Calculated properties

NiS$_2$, platinum substituting for nickel in a sheet, 1 in every 8 substituted by GGA-PBEsol => electron affinity (EA) 4.51 eV
Ga$_2$AsBi [No. 122], (1 1 0) slab, 14.9 Å thin film by r2SCAN meta-GGA => electron affinity (EA) 4.07 eV
LiAlTe2 [I-42d], (110) surface, 15.7 Å film by LAK => electron affinity (EA) 3.31 eV
Zn3Se2Te [Cc], (010) surface, 18.4 Å film by r2SCAN+D4 => electron affinity (EA) 3.66 eV
CaMnOS [Cmc21], (100) surface, 9.4 Å film by r2SCAN+rVV10 (remark: not the ground state) => electron affinity (EA) 2.52 eV
CdCa$_2$Sb$_2$ [No. 36], (0 1 0) slab, 8.6 Å thin film by PBEsol+D3(BJ) => electron affinity (EA) 2.81 eV
SnMg$_3$SrN$_4$ [No. 8], (0 1 0) slab, 6.9 Å thin film by GGA-PBEsol => electron affinity (EA) 3.72 eV
HgPtCs$_2$Br$_6$ [No. 139], (1 0 0) slab, 11.7 Å thin film by GGA-PBEsol => electron affinity (EA) 4.64 eV
CsLiCl2 [P4/nmm], (001) surface, 9.4 Å film by r2SCAN meta-GGA => electron affinity (EA) 0.52 eV
CsBH4, (001) film, about 14 Å thick (on the ordered crystal's own axes) by GGA-PBEsol => electron affinity (EA) 1.06 eV
Rb2YScS4 [P-3m1], (11-20) surface, 9.8 Å film by r2SCAN+D3(BJ)-ATM => electron affinity (EA) 2.30 eV
Cs2TlVSe4 [I-42m], (100) surface, 12.7 Å film by r2SCAN meta-GGA => electron affinity (EA) 3.80 eV
InAl3P2Sb2 [R3m], (11-20) surface, 6.3 Å film by vdW-DF2 => electron affinity (EA) 4.92 eV
TiBaF$_6$ [No. 166], (11-20) slab, 14.8 Å thin film by HISS+SOC => electron affinity (EA) 3.80 eV
ordered Hg$_{0.5}$Mg$_{0.5}$Te [No. 160], (11-20) slab, 4.6 Å thin film by GGA-PBEsol => electron affinity (EA) 3.52 eV
Cd$_2$OS [No. 8], (0 1 0) slab, 5.8 Å thin film by r2SCAN+D3(BJ) => electron affinity (EA) 4.31 eV
Lu2ZrO5 [Cmcm], (001) surface, 10.7 Å film by HSE06 hybrid DFT => electron affinity (EA) 1.07 eV
CuSbTe [No. 62], (1 1 0) slab, 8.2 Å thin film by GGA-PBEsol => electron affinity (EA) 4.27 eV
ordered GaAs$_{0.5}$Sb$_{0.5}$ [No. 31], (1 0 0) slab, 10.4 Å thin film by GGA-PBEsol => electron affinity (EA) 4.14 eV
ordered In$_{0.5}$Ga$_{0.5}$S [No. 186], isolated sheet, number of layers: 2 by vdW-DF-cx (remark: doubtful) => electron affinity (EA) 4.71 eV
ordered Sn$_{0.5}$Ge$_{0.5}$ [No. 194], (0001) slab, 14.1 Å film with H-terminated surfaces by DFT-LDA => electron affinity (EA) 4.22 eV
CsPbBr3 [Cmcm], (100) surface, 6.7 Å film by DFT-LDA => electron affinity (EA) 3.34 eV
GeO$_2$ [No. 33], (1 0 0) slab, 5.2 Å thin film by r2SCAN meta-GGA => electron affinity (EA) 4.22 eV
InCdAsS [No. 160], (11-20) slab, 12.7 Å thin film by HISS => electron affinity (EA) 3.99 eV